Calculations on La2ThO5 (R-3m) with HSE06 yield a theoretical lowest direct bandgap of 5.69 eV.